CuPt-ordered AsIn<sub>2</sub>Sb, tin on the antimony site, 1 in 7 | DFT (r2SCAN) | substitution energy: 1.0 eV